Calculated properties

Calculations on Rb2KTeH (space group P4/mmm) (uniaxial ε_[100] = +3%, ε⊥ = 0) with DFT-r2SCAN yield a ΔE vs. the undeformed cell of 3.040 meV per atom and a uniaxial stress (+ tensile, − compressive) of 0.931 GPa. With DFT-PBEsol, we obtain for SnGe2N4 (space group Imma) a B0 of 206 GPa.